1. GaN, substitutional In impurity at the Ga site neighboring a vacancy on the N sublattice, charge +2, spin 1/2, about Cs symmetry, nucleus: Ga with 4 N at 1.92 to 1.95 Å, 3.22 Å from the atom with the most spin: HSE06 (remark: rough, as it's sensitive to the k-mesh; the isotropic part lacks core polarization) principal ⁶⁹Ga hyperfine value (smallest in size) 22.0 MHz, principal ⁶⁹Ga hyperfine value (middle in size) 22.3 MHz, principal ⁶⁹Ga hyperfine value (largest in size) 24.8 MHz
2. wz-GaN:Zn,W with 25% Zn and 8.33% W as percentages of all cation sites, no applied stress, one quasirandom Ga32Zn12W4N48 supercell, single-domain homogeneous reversal by way of the h-BN-type structure: r2SCAN (remark: not checked against measurements; an electronic state is unsure; a structure has almost no gap, so the k-mesh may be too coarse) switching barrier 347.5 meV per formula unit, energy of the reversed state relative to the start, with the dopants left in place 14.8 meV per formula unit
3. non-crystalline In–Ga–Zn oxide with [In]:[Ga]:[Zn] = 1:2:1, O atom (bonded to 1 In, 1 Ga and 1 Zn; 2.64 Å from the defect) at an O vacancy holding one H (charge +1; as H on metal; the missing O was bonded to 1 In and 2 Ga; nearest metals Ga at 1.9 Å, In at 2.1 Å, Ga at 2.4 Å, Zn at 2.8 Å and In at 3.6 Å): HSE06 on r2SCAN geometries (remark: such values missed their lab check; a learned potential made the glass) quadrupole coupling C_Q of ¹⁷O 2.62 MHz
4. V_In–H complex near the a-HfO2/a-In2O3 interface, 0.8 angstroms inside the In2O3 (amorphous) from interface 1: HSE06 (remark: one site in one model; this method missed its lab check) isotropic O-17 hyperfine coupling of the atom with the most spin (charge state +3) -49.7 MHz